Simulation summary

r2SCAN gives the (10-11) surface plane of BeWN2 (P63mc) (remark: may be polar) an E_surf of 2.71 J m⁻². r2SCAN gives ThCu4Zn (F-43m) a bulk modulus K of 124 GPa. r2SCAN predicts that the (001) surface plane of InGa3Ge2S2 (Pc) has an E_surf of 0.54 J m⁻². r2SCAN gives the (111) surface of Mo2N3 (Cm) an E_surf of 1.99 J m⁻².